Calculated properties

formula  space group  system  theory  remark  result  observed
orthorhombic LaGaO3  Pnma  C substituting for O (site 1 of 2), 1 in 24  DFT-PBEsol  doubtful: two programs disagree under PBEsol  maximum local spin moment 1.005 μ_B  -
fluorite UO2  -  -  PBEsol+U+SOC  -  maximum local spin moment 1.599 μ_B; maximum absolute local orbital moment 1.748 μ_B  ordered moment = 1.74 μB (fluorite, for U)
delafossite LaCuO2  R-3m  Ti substituting for Cu, 1 in 8  HISS  doubtful: differences from other cells or methods may come from unequal k-meshes, smearings or other settings  maximum local spin moment 1.340 μ_B  -
CaMnFeSi2  I-4m2  (100) surface, 3.8 Å film  HISS  -  maximum local spin moment 4.154 μ_B  -
Sr3As2  C2/m  Se substituting for As, 1 in 14  B1WC  -  maximum local spin moment 0.007 μ_B  -
Mn6FeGaN2  Fm-3m  -  DFT-HSE06  -  maximum local spin moment 3.490 μ_B  -
MnCoO4  C2/m, monoclinic  -  DFT-r2SCAN  -  maximum local spin moment 2.678 μ_B  -
Mg2MnCl6  C2/m  -  PBEsol+SOC  -  maximum local spin moment 4.428 μ_B; maximum absolute local orbital moment 0.003 μ_B  -
GaAlCl4  P21/c, monoclinic  oxygen at the chlorine position (site 2 of 4), 1 of 16 replaced  DFT-HSE06  doubtful: the result may have an error that comes from the set-up or the analysis  maximum local spin moment 0.210 μ_B  -
TlNiGaF6 (11-20) surface  P312, trigonal  thickness t = 5.2 Å  DFT-r2SCAN  -  maximum local spin moment 1.711 μ_B  -
CaIrO3-type NaNiF3  -  -  DFT-r2SCAN  not the ground state  maximum local spin moment 1.755 μ_B  NaNiF3 (orthorhombic, Pnma): ordered moment = 2 μB (for Ni, 4.2 K)
Sr3MnN3  Cmcm  -  DFT-r2SCAN  -  maximum local spin moment 1.672 μ_B  -
CsCaMnCl6 (100) surface  C2, monoclinic  thickness t = 3.5 Å  HSE12  -  maximum local spin moment 3.782 μ_B  -
CsUCuS3  Cmcm, orthorhombic  -  DFT-HSE06  -  maximum local spin moment 1.868 μ_B  -
CsMnAs  P4/nmm, tetragonal  lithium at the manganese position, 1 of 8 replaced  DFT-r2SCAN  -  maximum local spin moment 4.176 μ_B  -
CsVSe2  C2/c  (001) surface, 10.6 Å film  DFT-PBEsol  -  maximum local spin moment 1.752 μ_B  -
TiCrC  P-62m, hexagonal  -  DFT-HSE06  doubtful  maximum local spin moment 1.966 μ_B  -
Ni4ZnO8  R-3m, rhombohedral  -  HISS  not the ground state  maximum local spin moment 1.757 μ_B  -
AgNCO  P21/m, monoclinic  rhenium at the silver position, 1 of 8 replaced  DFT-r2SCAN  doubtful: the result may have an error that comes from the set-up or the analysis  maximum local spin moment 2.014 μ_B  -
Mn2CoAl  F-43m, cubic  -  mBEEF  -  maximum local spin moment 3.625 μ_B  -
Rb2RhCo2S4  Fmmm, orthorhombic  -  DFT-r2SCAN  -  maximum local spin moment 1.187 μ_B  -
PtSn2V2Se10  Cm  -  DFT-HSE06  -  maximum local spin moment 1.847 μ_B  -
Ru7Rh5  P3m1  Fe substituting for Rh (site 4 of 5), 20% Fe  HISS  -  maximum local spin moment 3.587 μ_B  -
TiMnCoGe  F-43m  (110) surface, 4.1 Å film  rev-vdW-DF2  doubtful  maximum local spin moment 2.030 μ_B  -
NaNiSO4F  C2/c  -  DFT-PBEsol  not the ground state  maximum local spin moment 1.634 μ_B  -
NpSeO5  P21/m, monoclinic  ultrathin sheet, 1-layer  rVV10  -  maximum local spin moment 0.787 μ_B  -
CuNiO2 (100) surface  C2/m, monoclinic  thickness t = 7.2 Å  r2SCAN+rVV10  doubtful  maximum local spin moment 1.555 μ_B  -
TbH2O2Cl  P21/m, monoclinic  -  DFT-r2SCAN  not the ground state  maximum local spin moment 5.828 μ_B  -
V2O5  Cc, monoclinic  neutral missing oxygen atom (site 3 of 5), cell size N_atoms = 28  DFT-r2SCAN  doubtful  maximum local spin moment 0.602 μ_B  -
Cs4RuO4  I4/m, tetragonal  -  DFT-r2SCAN  not the ground state  maximum local spin moment 1.154 μ_B  -
CrTiZrN3 (110) surface  I4mm, tetragonal  thickness t = 4.3 Å  HSE12  -  maximum local spin moment 3.123 μ_B  -
KMnCl3  P21/m, monoclinic  -  DFT-r2SCAN  not the ground state  maximum local spin moment 4.441 μ_B  KMnCl3 (α, Pnma): ordered moment = 4.6 μB (for Mn)